First-principles data

crystal, symmetry, method, ρλ along the worst axis [×10⁻¹⁶ Ω m²], transport spin polarisation [%]
CaO6RuSn, "P-31c, trigonal", DFT (r2SCAN), 47.6, 100